DFT results

BaGa5 (space group P6/mmm) by PBE -> volume 23.2 Å³ per atom